We ran GW (G₀W₀@r2SCAN) on B8 magnesium telluride (+0.5% biaxial strain in the (0001) plane) and found that its calculated VBM–CBM gap is 1.9 eV. In the lab, unstrained MgTe (phase not stated) shows a band gap of 3.49 eV.
When Ga5PAs3Sb (Imm2, orthorhombic) is calculated with WC, the calculated VBM–CBM gap is 0.2 eV.
We ran MGGAC on Li4Se3S (P3m1, trigonal) and found that its calculated VBM–CBM gap is 1.3 eV.
We ran HSE on Li2ZrHf (P4mm, tetragonal) and found that its calculated VBM–CBM gap is 0.0 eV.